crystalline SiO2 in the α-cristobalite form, (101) face, with 4.9 F atoms/nm², etch step F2(g) → 2 F (near the surface, with no covalent bond to it), with none of the surface's bonds parted, where F isn't free, but shares its unpaired electron with O, 2.0 Å away (the first reaction of F2 near the Si-O back bond of (*O)SiF3; once the site has reacted with 2 HF), 1.63 nm² slab cell; transition-state theory on HSE06-D3(BJ)//r²SCAN+rVV10 (remark: r2SCAN+rVV10 missed its lab check on barriers; a spin crossing wasn't calculated; another bond may react more easily; its electronic state is in doubt); log10 of the rate of crossing the barrier in s⁻¹ (from the gas at 1 Torr, per free site, 25 °C): -17.8; log10 of the rate of crossing the barrier in s⁻¹ (from the gas at 1 Torr, per free site, 250 °C): -8.9; log10 of the rate of crossing the barrier in s⁻¹ (from the gas at 1 Torr, per free site, 600 °C): -3.9
otherwise Br-covered Si(001)-2×1, reaction AsH3(g) → AsH2* + H* (dissociative adsorption) at the two atoms of one dimer (bare Si and bare Si), 2.36 nm² cell; transition-state theory on HSE06-D3(BJ)//r²SCAN+rVV10 with a CCSD(T) cluster correction (remark: r2SCAN+rVV10 missed its lab check on barriers); log10 of the rate of crossing the barrier in s⁻¹ (from the gas at 1 Torr, per free site, 800 °C): 4.4; log10 of the rate of crossing the barrier in s⁻¹ (from the gas at 1 Torr, per free site, 1000 °C): 4.1; log10 of the rate constant of crossing the barrier in s⁻¹ (from the adsorbed state, 400 °C): 7.9; log10 of the rate constant of crossing the barrier in s⁻¹ (from the adsorbed state, 600 °C): 9.0; log10 of the rate constant of crossing the barrier in s⁻¹ (from the adsorbed state, 800 °C): 9.7; log10 of the rate constant of crossing the barrier in s⁻¹ (from the adsorbed state, 1000 °C): 10.2
β-Si3N4(0001) surface with 6.0 NH2/nm² and 6.0 NH/nm², reaction N-H* + SiH3(NSi2H6) → N-SiH3* + disilazane (first ligand exchange), in-plane supercell area 1.50 nm²; transition-state theory on ωB97M-V//r²SCAN+rVV10 (remark: r2SCAN+rVV10 missed its lab check on barriers; a higher saddle may lie on the way; a lower path may exist); log10 of the rate of crossing the barrier in s⁻¹ (from the gas at 1 Torr, per free site, 100 °C): -8.5; log10 of the rate of crossing the barrier in s⁻¹ (from the gas at 1 Torr, per free site, 200 °C): -6.9; log10 of the rate of crossing the barrier in s⁻¹ (from the gas at 1 Torr, per free site, 300 °C): -5.8; log10 of the rate of crossing the barrier in s⁻¹ (from the gas at 1 Torr, per free site, 400 °C): -5.0; log10 of the rate constant of crossing the barrier in s⁻¹ (from the adsorbed state, 100 °C): -3.1; log10 of the rate constant of crossing the barrier in s⁻¹ (from the adsorbed state, 200 °C): -0.1
Si(110) with H termination away from the reaction site, reaction SiH2Cl2(g) → SiHCl2* + H* (dissociative adsorption) at two bonded surface atoms (bare Ge and bare Ge), in-plane supercell area 1.25 nm²; transition-state theory on HSE06-D3(BJ)//r²SCAN+rVV10 (remark: r2SCAN+rVV10 missed its lab check on barriers); log10 of the rate of crossing the barrier in s⁻¹ (from the gas at 1 Torr, per free site, 400 °C): -0.5; log10 of the rate of crossing the barrier in s⁻¹ (from the gas at 1 Torr, per free site, 600 °C): -0.1; log10 of the rate of crossing the barrier in s⁻¹ (from the gas at 1 Torr, per free site, 800 °C): 0.2; log10 of the rate of crossing the barrier in s⁻¹ (from the gas at 1 Torr, per free site, 1000 °C): 0.4; log10 of the rate constant of crossing the barrier in s⁻¹ (from the adsorbed state, 400 °C): 6.5; log10 of the rate constant of crossing the barrier in s⁻¹ (from the adsorbed state, 600 °C): 7.7
Ge(111), with one H on each top Ge atom, etch step (*Ge)3GeF + H2O(g) → (*Ge)2GeF(OH) + *GeH (H2O breaking the Ge-Ge back bond), 1.25 nm² cell; transition-state theory on r²SCAN+rVV10 (remark: this method missed its lab check on barriers); log10 of the rate of crossing the barrier in s⁻¹ (from the gas at 1 Torr, per free site, 25 °C): -23.0; log10 of the rate of crossing the barrier in s⁻¹ (from the gas at 1 Torr, per free site, 250 °C): -12.2; log10 of the rate of crossing the barrier in s⁻¹ (from the gas at 1 Torr, per free site, 600 °C): -6.2; log10 of the rate constant of crossing the barrier in s⁻¹ (from the adsorbed state, 25 °C): -18.5; log10 of the rate constant of crossing the barrier in s⁻¹ (from the adsorbed state, 250 °C): -6.0; log10 of the rate constant of crossing the barrier in s⁻¹ (from the adsorbed state, 600 °C): 0.7